Computed values

Q: What does HSE06 give for Ba2CN2I2 (space group C2/m)?
A: The computed band-gap energy is 4.67 eV.

Q: What does HSE06 give for the (10-11) surface of Pt2CuIn4 (space group R-3m) (11.0 Å film)?
A: The computed band-gap energy is 0.00 eV.

Q: What does r2SCAN+SOC give for the YScSe2 (11-20) surface (space group #160) (3.8 Å film)?
A: The computed band-gap energy is 0.00 eV.

Q: What does GLLB-SC give for CdZn2STe2 (space group Cm)?
A: The computed band-gap energy is 1.36 eV.